- SrPtGe [P213, No. 198], (001) face, 13.2 Å film: PET-MAD-S 1.6 (machine-learned potential) E_surf 1.03 J/m²
- PdAu4Ag4 [I4/mmm, No. 139], (110) face, 12.2 Å film: EAM (force field) E_surf 0.91 J/m²
- Ba3As [R-3m, No. 166], (11-20) face, 6.9 Å film: r2SCAN E_surf 0.43 J/m²
- KO3I [P21/m, No. 11], (100) face, 8.3 Å film: SCAN (remark: doubtful: it includes the strain energy of another functional's geometry) E_surf 0.31 J/m²